Simulation summary

| formula | space group | functional | bulk modulus B [GPa] |
|---|---|---|---|
| Ti4Fe | I4/m | PBEsol | 139 |